DFT results

bare TiN(100), Cl atom (bonded to In, and to Ti of the surface; one of 3 alike) of intact adsorbed InCl3, coverage 0.86 per nm² by RPBE ΔSCF on r²SCAN+rVV10 geometries (remark: its lab check passed, but had no case like this; partly dissociated, with a bond stretched by over 18%) -> binding energy of the Cl 2p3/2 photoemission line (zero at the Fermi level, calibrated using one measured line) 198.45 eV
transfer of the cyclo-CH₂CHCHCHCHCH ligand from the Ru adatom of Ru(cyclo-CH₂CHCHCHCHCH)* to the Ru(101̄1) surface by harmonic transition-state theory on rev-vdW-DF2 (remark: this method missed its lab check on barriers; an adsorbate's ring lies on the surface, and has nearly left its metal; the barrier may be too low, as DFT didn't follow the whole path) -> decadic logarithm of the forward rate coefficient in s⁻¹ at 200 °C 6.9, decadic logarithm of the forward rate coefficient in s⁻¹ at 300 °C 7.9, decadic logarithm of the forward rate coefficient in s⁻¹ at 400 °C 8.7
bixbyite-phase In₂O₃(111) after hydroxylation, with 3.4 OH/nm² in bridging positions, C atom (in C2H3O2; bonded to 2 O and C) of the adsorbed product of the step OH* + AcOH → OAc* + H2O, coverage 0.56 × 10¹⁴ cm⁻² by r²SCAN ΔSCF on r²SCAN+rVV10 geometries (remark: not checked against measurements; the product may have lower forms) -> C 1s chemical shift in the initial-state approximation, referenced to carbon bonded to 2 O and one C in the free AcOH molecule -0.40 eV
surface reaction SiI₃CH₃(a) → CH₃(a) + SiI₃(a) on ZrSi₂(021) terminated by Si (cell with c < a < b) by r²SCAN+rVV10//rev-vdW-DF2 (remark: the same calculation in rev-vdW-DF2 missed its lab check; the path may rise further; only an estimate, as no saddle converged; further bonds break past the saddle) -> transition-state energy relative to the adsorbed reactant 0.24 eV, saddle-point energy with respect to the gaseous reactant -0.50 eV